An O atom (neighbours Ga at 1.95 Å (which has 5 O), Ga at 2.01 Å (5 O), In at 2.18 Å (6 O), In at 2.42 Å (5 O)) in non-crystalline In–Ga–Zn oxide with [In]:[Ga]:[Zn] = 2:2:1 (non-defective cell, melt-quench realization 5, spectrum broadened by 1 eV, photon energies calibrated using the experimental ZnO peak) was studied in r2SCAN with a full core hole (remark: not checked against measurements; a learned potential made the glass), where its O K-edge XANES peak height (absolute cross section, peak 1 of 2) equals 1.10 Mb and its X-ray absorption cross-section σ at the 2nd of 2 O K-edge peaks equals 1.16 Mb. An O atom (neighbours Zn at 1.98 Å (which has 3 O), Zn at 2.09 Å (5 O), In at 2.20 Å (6 O), In at 2.23 Å (5 O); 2.45 Å from the defect) at an O vacancy (charge 0; the missing O was bonded to 3 In and 1 Zn; nearest metals In at 1.7 Å, Zn at 1.8 Å, In at 2.2 Å, In at 3.0 Å and In at 3.3 Å) in amorphous In-Zn-O with In:Zn = 2:1 (1 eV broadening applied, energy calibrant: measured ZnO peak) was studied in LAK with a full core hole on r2SCAN geometries (remark: not checked against measurements; a learned potential made the glass; it may ionize in a larger cell), where its O K-edge XANES peak height (absolute cross section, peak 1 of 3) equals 0.77 Mb, its X-ray absorption cross-section σ at the 2nd of 3 O K-edge peaks equals 0.83 Mb and its σ_abs at the 3rd of 3 O K-edge peaks equals 0.81 Mb. An O atom (neighbours Ga at 1.87 Å (which has 4 O), Ga at 1.91 Å (4 O), Zn at 2.02 Å (4 O)) in amorphous Ga-Zn-O with Ga:Zn = 2:1 (non-defective cell, melt-quench realization 8, spectrum broadened by 1 eV, photon energies calibrated using the experimental ZnO peak) was studied in r2SCAN with a full core hole (remark: not checked against measurements; a learned potential made the glass), where its O K-edge XANES peak height (absolute cross section, peak 1 of 2) equals 1.23 Mb and its X-ray absorption cross-section σ at the 2nd of 2 O K-edge peaks equals 0.45 Mb. An O atom (of a hydroxyl; neighbours Zn at 2.05 Å (which has 4 O), Ga at 2.08 Å (5 O), Zn at 2.15 Å (4 O); H at 0.978 Å; 0.98 Å from the defect) at interstitial H (charge +1; as a hydroxyl; nearest metals Zn at 2.4 Å, Ga at 2.4 Å, Zn at 2.4 Å, Ga at 2.6 Å and Zn at 3.0 Å) in amorphous Ga-Zn-O with Ga:Zn = 1:1 (1 eV broadening applied, energy calibrant: measured ZnO peak) was studied in r2SCAN with half a core hole (remark: not checked against measurements; a learned potential made the glass), where its O K-edge XANES peak height (absolute cross section, peak 1 of 2) equals 1.60 Mb and its X-ray absorption cross-section σ at the 2nd of 2 O K-edge peaks equals 0.41 Mb. An O atom (neighbours Ga at 1.83 Å (which has 4 O), Zn at 2.00 Å (4 O), In at 2.11 Å (5 O); 2.72 Å from the defect) at an O vacancy (charge 0; the missing O was bonded to 2 In and 2 Zn; nearest metals Zn at 1.8 Å, In at 1.9 Å, Zn at 2.1 Å, In at 2.4 Å and Ga at 3.4 Å) in non-crystalline In–Ga–Zn oxide with [In]:[Ga]:[Zn] = 4:2:3 (1 eV broadening applied, energy calibrant: measured ZnO peak) was studied in r2SCAN with half a core hole (remark: not checked against measurements; a learned potential made the glass), where its O K-edge XANES peak height (absolute cross section, peak 1 of 5) equals 0.75 Mb, its X-ray absorption cross-section σ at the 2nd of 5 O K-edge peaks equals 0.87 Mb, its σ_abs at the 3rd of 5 O K-edge peaks equals 0.77 Mb, its O K-edge XAS intensity at the top of peak 4 of 5 (as a cross section) equals 0.71 Mb and its O K-edge XAS intensity at the top of peak 5 of 5 (as a cross section) equals 0.51 Mb. Within LAK with a full core hole on r2SCAN geometries, an O atom (neighbours Ga at 1.83 Å (which has 4 O), Ga at 1.84 Å (4 O), Zn at 1.99 Å (4 O)) in amorphous In-Ga-Zn oxide (In:Ga:Zn = 1:3:6) (defect-free, quenched sample 7, 1 eV broadening, energy scale calibrated to ZnO's measured peak) (remark: not checked against measurements; a learned potential made the glass) is found to have an O K-edge XANES peak height (absolute cross section, peak 1 of 2) of 1.28 Mb and a X-ray absorption cross-section σ at the 2nd of 2 O K-edge peaks of 0.87 Mb. Within LAK with a full core hole on r2SCAN geometries, an O atom (neighbours Ga at 1.83 Å (which has 5 O), Ga at 1.85 Å (5 O), In at 2.35 Å (7 O)) in non-crystalline In–Ga–Zn oxide with [In]:[Ga]:[Zn] = 1:4:1 (non-defective cell, melt-quench realization 5, spectrum broadened by 1 eV, photon energies calibrated using the experimental ZnO peak) (remark: not checked against measurements; a learned potential made the glass) is found to have an O K-edge XANES peak height (absolute cross section, peak 1 of 4) of 0.84 Mb, a X-ray absorption cross-section σ at the 2nd of 4 O K-edge peaks of 0.95 Mb, a σ_abs at the 3rd of 4 O K-edge peaks of 0.85 Mb and an O K-edge XAS intensity at the top of peak 4 of 4 (as a cross section) of 0.38 Mb. Within r2SCAN with a full core hole, an O atom (neighbours Ga at 1.87 Å (which has 5 O), Ga at 1.91 Å (5 O), In at 2.25 Å (6 O)) in amorphous In-Ga-O with In:Ga = 1:1 (non-defective cell, melt-quench realization 6, spectrum broadened by 1 eV, photon energies calibrated using the experimental ZnO peak) (remark: not checked against measurements; a learned potential made the glass) is found to have an O K-edge XANES peak height (absolute cross section, peak 1 of 4) of 0.86 Mb, a X-ray absorption cross-section σ at the 2nd of 4 O K-edge peaks of 0.97 Mb, a σ_abs at the 3rd of 4 O K-edge peaks of 0.94 Mb and an O K-edge XAS intensity at the top of peak 4 of 4 (as a cross section) of 0.35 Mb. Within r2SCAN with half a core hole, an O atom (neighbours In at 2.12 Å (which has 6 O), In at 2.15 Å (3 O), In at 2.19 Å (6 O); 3.67 Å from the defect) at an O vacancy (charge 0; the missing O was bonded to 4 In; nearest metals In at 1.8 Å, In at 2.1 Å, In at 2.3 Å, In at 2.7 Å and Ga at 3.7 Å) in amorphous In-Ga oxide (In:Ga = 2:1) (1 eV broadening, energy scale calibrated to ZnO's measured peak) (remark: not checked against measurements; a learned potential made the glass) is found to have an O K-edge XANES peak height (absolute cross section, peak 1 of 3) of 1.04 Mb, a X-ray absorption cross-section σ at the 2nd of 3 O K-edge peaks of 0.92 Mb and a σ_abs at the 3rd of 3 O K-edge peaks of 0.51 Mb. An O atom (neighbours Zn at 1.98 Å (which has 4 O), Zn at 2.10 Å (4 O), In at 2.11 Å (5 O), In at 2.15 Å (5 O)) in amorphous In-Zn-O with In:Zn = 1:2 (non-defective cell, melt-quench realization 6, spectrum broadened by 1 eV, photon energies calibrated using the experimental ZnO peak) was studied in LAK with a full core hole on r2SCAN geometries (remark: not checked against measurements; a learned potential made the glass), where its O K-edge XANES peak height (absolute cross section, peak 1 of 2) equals 1.05 Mb and its X-ray absorption cross-section σ at the 2nd of 2 O K-edge peaks equals 0.70 Mb. Within LAK with a full core hole on r2SCAN geometries, an O atom (neighbours Ga at 1.80 Å (which has 4 O), Ga at 1.84 Å (4 O), Zn at 2.03 Å (4 O)) in amorphous InGaZnO4 of low density (4.75 g/cm³) (defect-free, quenched sample 6, 1 eV broadening, energy scale calibrated to ZnO's measured peak) (remark: not checked against measurements; a learned potential made the glass) is found to have an O K-edge XANES peak cross-section (only peak) of 1.16 Mb. Within LAK with a full core hole on r2SCAN geometries, an O atom (neighbours Ga at 1.91 Å (which has 4 O), Ga at 1.95 Å (4 O), In at 2.15 Å (5 O); 1.7 Å from the defect) at an O vacancy (charge +2; the missing O was bonded to 1 In and 2 Ga; nearest metals Ga at 1.8 Å, In at 2.1 Å, Ga at 2.6 Å, Ga at 3.2 Å and In at 3.3 Å) in amorphous In-Ga-O with In:Ga = 1:2 (1 eV broadening applied, energy calibrant: measured ZnO peak) (remark: not checked against measurements; a learned potential made the glass; includes a lasting rearrangement of the glass) is found to have an O K-edge XANES peak height (absolute cross section, peak 1 of 3) of 1.30 Mb, a X-ray absorption cross-section σ at the 2nd of 3 O K-edge peaks of 0.81 Mb and a σ_abs at the 3rd of 3 O K-edge peaks of 0.46 Mb. Within r2SCAN with a full core hole, an O atom (neighbours Zn at 1.96 Å (which has 4 O), In at 1.99 Å (4 O), In at 2.07 Å (5 O)) in non-crystalline In–Ga–Zn oxide with [In]:[Ga]:[Zn] = 3:2:1 (non-defective cell, melt-quench realization 2, spectrum broadened by 1 eV, photon energies calibrated using the experimental ZnO peak) (remark: not checked against measurements; a learned potential made the glass) is found to have an O K-edge XANES peak height (absolute cross section, peak 1 of 3) of 0.66 Mb, a X-ray absorption cross-section σ at the 2nd of 3 O K-edge peaks of 0.99 Mb and a σ_abs at the 3rd of 3 O K-edge peaks of 0.35 Mb. An O atom (neighbours Zn at 1.95 Å (which has 4 O), Zn at 2.01 Å (4 O), Zn at 2.01 Å (4 O), In at 2.19 Å (5 O)) in amorphous In-Zn-O with In:Zn = 1:5 (non-defective cell, melt-quench realization 2, spectrum broadened by 1 eV, photon energies calibrated using the experimental ZnO peak) was studied in r2SCAN with a full core hole (remark: not checked against measurements; a learned potential made the glass), where its O K-edge XANES peak height (absolute cross section, peak 1 of 4) equals 0.97 Mb, its X-ray absorption cross-section σ at the 2nd of 4 O K-edge peaks equals 0.89 Mb, its σ_abs at the 3rd of 4 O K-edge peaks equals 0.50 Mb and its O K-edge XAS intensity at the top of peak 4 of 4 (as a cross section) equals 0.44 Mb. Within r2SCAN with a full core hole, an O atom (neighbours Ga at 1.81 Å (which has 5 O), Ga at 1.84 Å (4 O), Ga at 2.31 Å (6 O)) in amorphous In-Ga-O with In:Ga = 1:5 (non-defective cell, melt-quench realization 2, spectrum broadened by 1 eV, photon energies calibrated using the experimental ZnO peak) (remark: not checked against measurements; a learned potential made the glass) is found to have an O K-edge XANES peak height (absolute cross section, peak 1 of 2) of 0.97 Mb and a X-ray absorption cross-section σ at the 2nd of 2 O K-edge peaks of 1.00 Mb. Within LAK with a full core hole on r2SCAN geometries, an O atom (neighbours Ga at 1.91 Å (which has 5 O), Zn at 1.95 Å (4 O), Zn at 1.98 Å (4 O), In at 2.20 Å (6 O)) in amorphous In-Ga-Zn oxide (In:Ga:Zn = 2:3:1) (defect-free, quenched sample 3, 1 eV broadening, energy scale calibrated to ZnO's measured peak) (remark: not checked against measurements; a learned potential made the glass) is found to have an O K-edge XANES peak cross-section (only peak) of 1.20 Mb. Within r2SCAN with a full core hole, an O atom (neighbours In at 2.07 Å (which has 6 O), In at 2.07 Å (6 O), In at 2.15 Å (6 O)) in amorphous In-Zn-O with In:Zn = 5:1 (non-defective cell, melt-quench realization 2, spectrum broadened by 1 eV, photon energies calibrated using the experimental ZnO peak) (remark: not checked against measurements; a learned potential made the glass) is found to have an O K-edge XANES peak height (absolute cross section, peak 1 of 4) of 1.22 Mb, a X-ray absorption cross-section σ at the 2nd of 4 O K-edge peaks of 0.66 Mb, a σ_abs at the 3rd of 4 O K-edge peaks of 0.51 Mb and an O K-edge XAS intensity at the top of peak 4 of 4 (as a cross section) of 0.39 Mb. Within r2SCAN with a full core hole, an O atom (neighbours Ga at 1.91 Å (which has 5 O), In at 2.13 Å (5 O), Zn at 2.17 Å (4 O), In at 2.30 Å (6 O)) in non-crystalline In–Ga–Zn oxide with [In]:[Ga]:[Zn] = 2:1:2 (non-defective cell, melt-quench realization 7, spectrum broadened by 1 eV, photon energies calibrated using the experimental ZnO peak) (remark: not checked against measurements; a learned potential made the glass) is found to have an O K-edge XANES peak height (absolute cross section, peak 1 of 2) of 1.33 Mb and a X-ray absorption cross-section σ at the 2nd of 2 O K-edge peaks of 0.73 Mb. An O atom (neighbours Ga at 1.89 Å (which has 5 O), Zn at 2.02 Å (4 O), Zn at 2.06 Å (4 O), In at 2.20 Å (6 O)) in non-crystalline In–Ga–Zn oxide with [In]:[Ga]:[Zn] = 2:1:3 (non-defective cell, melt-quench realization 1, spectrum broadened by 1 eV, photon energies calibrated using the experimental ZnO peak) was studied in r2SCAN with a full core hole (remark: not checked against measurements; a learned potential made the glass), where its O K-edge XANES peak height (absolute cross section, peak 1 of 2) equals 1.12 Mb and its X-ray absorption cross-section σ at the 2nd of 2 O K-edge peaks equals 0.74 Mb. An O atom (neighbours Zn at 1.91 Å (which has 4 O), In at 2.04 Å (4 O), In at 2.11 Å (5 O); 2.33 Å from the defect) at an O vacancy (charge 0; the missing O was bonded to 2 In and 2 Zn; nearest metals Zn at 1.5 Å, In at 1.9 Å, In at 2.3 Å, Zn at 2.3 Å and Zn at 3.5 Å) in non-crystalline In–Ga–Zn oxide with [In]:[Ga]:[Zn] = 3:1:1 (1 eV broadening applied, energy calibrant: measured ZnO peak) was studied in LAK with a full core hole on r2SCAN geometries (remark: not checked against measurements; a learned potential made the glass; it may ionize in a larger cell), where its O K-edge XANES peak height (absolute cross section, peak 1 of 3) equals 1.00 Mb, its X-ray absorption cross-section σ at the 2nd of 3 O K-edge peaks equals 0.47 Mb and its σ_abs at the 3rd of 3 O K-edge peaks equals 0.42 Mb. An O atom (neighbours Zn at 1.99 Å (which has 4 O), In at 2.14 Å (6 O), In at 2.23 Å (6 O), In at 2.25 Å (5 O)) in amorphous In-Ga-Zn oxide (In:Ga:Zn = 3:1:2) (defect-free, quenched sample 5, 1 eV broadening, energy scale calibrated to ZnO's measured peak) was studied in LAK with a full core hole on r2SCAN geometries (remark: not checked against measurements; a learned potential made the glass), where its O K-edge XANES peak height (absolute cross section, peak 1 of 3) equals 1.07 Mb, its X-ray absorption cross-section σ at the 2nd of 3 O K-edge peaks equals 0.95 Mb and its σ_abs at the 3rd of 3 O K-edge peaks equals 0.41 Mb. Within LAK with a full core hole on r2SCAN geometries, an O atom (neighbours Zn at 1.92 Å (which has 4 O), Zn at 1.94 Å (4 O), Zn at 1.96 Å (4 O), Zn at 2.25 Å (5 O)) in amorphous In-Zn-O with In:Zn = 1:3 (quenched structure 5 without defects, reorganized into a lower-energy form, spectrum broadened by 1 eV, energy scale aligned using the measured ZnO peak) (remark: not checked against measurements; a learned potential made the glass) is found to have an O K-edge XANES peak height (absolute cross section, peak 1 of 3) of 1.01 Mb, a X-ray absorption cross-section σ at the 2nd of 3 O K-edge peaks of 0.54 Mb and a σ_abs at the 3rd of 3 O K-edge peaks of 0.44 Mb. An O atom (of a hydroxyl; neighbours Ga at 1.98 Å (which has 5 O), In at 2.32 Å (5 O), In at 2.34 Å (5 O); H at 0.986 Å; 0.99 Å from the defect) at interstitial H (charge +1; as a hydroxyl; nearest metals Ga at 2.4 Å, In at 2.7 Å, In at 2.8 Å, Ga at 2.9 Å and Zn at 3.0 Å) in non-crystalline In–Ga–Zn oxide with [In]:[Ga]:[Zn] = 2:1:1 (1 eV broadening applied, energy calibrant: measured ZnO peak) was studied in r2SCAN with a full core hole (remark: not checked against measurements; a learned potential made the glass), where its O K-edge XANES peak height (absolute cross section, peak 1 of 4) equals 0.70 Mb, its X-ray absorption cross-section σ at the 2nd of 4 O K-edge peaks equals 1.26 Mb, its σ_abs at the 3rd of 4 O K-edge peaks equals 1.51 Mb and its O K-edge XAS intensity at the top of peak 4 of 4 (as a cross section) equals 0.36 Mb. An O atom (neighbours Ga at 1.84 Å (which has 4 O), Zn at 2.04 Å (3 O), Zn at 2.06 Å (4 O), Zn at 2.10 Å (5 O); 2.65 Å from the defect) at an O vacancy (charge 0; the missing O was bonded to 1 Ga and 2 Zn; nearest metals Ga at 1.5 Å, Zn at 1.6 Å, Zn at 2.5 Å, Ga at 3.2 Å and Ga at 3.5 Å) in amorphous Ga-Zn-O with Ga:Zn = 5:1 (1 eV broadening applied, energy calibrant: measured ZnO peak) was studied in r2SCAN with a full core hole (remark: not checked against measurements; a learned potential made the glass), where its O K-edge XANES peak height (absolute cross section, peak 1 of 5) equals 1.05 Mb, its X-ray absorption cross-section σ at the 2nd of 5 O K-edge peaks equals 1.04 Mb, its σ_abs at the 3rd of 5 O K-edge peaks equals 0.76 Mb, its O K-edge XAS intensity at the top of peak 4 of 5 (as a cross section) equals 0.64 Mb and its O K-edge XAS intensity at the top of peak 5 of 5 (as a cross section) equals 0.36 Mb. An O atom (neighbours Zn at 1.95 Å (which has 4 O), Zn at 2.00 Å (4 O), Zn at 2.01 Å (4 O), Zn at 2.02 Å (4 O)) in amorphous Ga-Zn-O with Ga:Zn = 1:5 (non-defective cell, melt-quench realization 3, spectrum broadened by 1 eV, photon energies calibrated using the experimental ZnO peak) was studied in r2SCAN with half a core hole (remark: not checked against measurements; a learned potential made the glass), where its O K-edge XANES peak height (absolute cross section, peak 1 of 4) equals 1.11 Mb, its X-ray absorption cross-section σ at the 2nd of 4 O K-edge peaks equals 1.12 Mb, its σ_abs at the 3rd of 4 O K-edge peaks equals 0.59 Mb and its O K-edge XAS intensity at the top of peak 4 of 4 (as a cross section) equals 0.54 Mb. An O atom (neighbours Ga at 1.78 Å (which has 4 O), Ga at 1.97 Å (6 O), Ga at 2.00 Å (6 O)) in amorphous form of Ga2O3 (non-defective cell, melt-quench realization 8, spectrum broadened by 1 eV, photon energies calibrated using the experimental ZnO peak) was studied in r2SCAN with half a core hole (remark: not checked against measurements; a learned potential made the glass), where its O K-edge XANES peak height (absolute cross section, peak 1 of 3) equals 1.10 Mb, its X-ray absorption cross-section σ at the 2nd of 3 O K-edge peaks equals 0.94 Mb and its σ_abs at the 3rd of 3 O K-edge peaks equals 0.48 Mb. Within r2SCAN with a full core hole, an O atom (neighbours In at 2.08 Å (which has 4 O), In at 2.11 Å (5 O), In at 2.17 Å (6 O)) in amorphous In2O3 (defect-free, quenched sample 7, 1 eV broadening, energy scale calibrated to ZnO's measured peak) (remark: not checked against measurements; a learned potential made the glass) is found to have an O K-edge XANES peak height (absolute cross section, peak 1 of 3) of 0.83 Mb, a X-ray absorption cross-section σ at the 2nd of 3 O K-edge peaks of 0.85 Mb and a σ_abs at the 3rd of 3 O K-edge peaks of 0.32 Mb. Within r2SCAN with a full core hole, an O atom (neighbours In at 2.04 Å (which has 5 O), In at 2.11 Å (5 O), In at 2.14 Å (5 O); 2.62 Å from the defect) at an O vacancy (charge +2; the missing O was bonded to 4 In; nearest metals In at 2.1 Å, In at 2.4 Å, In at 2.4 Å, In at 2.7 Å and In at 3.6 Å) in amorphous In-Ga-Zn oxide (In:Ga:Zn = 10:1:1) (1 eV broadening, energy scale calibrated to ZnO's measured peak) (remark: not checked against measurements; a learned potential made the glass) is found to have an O K-edge XANES peak height (absolute cross section, peak 1 of 4) of 0.80 Mb, a X-ray absorption cross-section σ at the 2nd of 4 O K-edge peaks of 0.84 Mb, a σ_abs at the 3rd of 4 O K-edge peaks of 0.54 Mb and an O K-edge XAS intensity at the top of peak 4 of 4 (as a cross section) of 0.50 Mb. An O atom (neighbours Zn at 1.95 Å (which has 4 O), In at 2.07 Å (5 O), In at 2.13 Å (5 O); 3.56 Å from the defect) at an O vacancy (charge 0; the missing O was bonded to 1 In and 3 Zn; nearest metals In at 1.5 Å, Zn at 1.9 Å, Zn at 2.2 Å, Zn at 2.9 Å and Zn at 3.3 Å) in amorphous In-Zn-O with In:Zn = 1:1 (1 eV broadening applied, energy calibrant: measured ZnO peak) was studied in r2SCAN with half a core hole (remark: not checked against measurements; a learned potential made the glass), where its O K-edge XANES peak height (absolute cross section, peak 1 of 3) equals 0.88 Mb, its X-ray absorption cross-section σ at the 2nd of 3 O K-edge peaks equals 0.82 Mb and its σ_abs at the 3rd of 3 O K-edge peaks equals 0.53 Mb.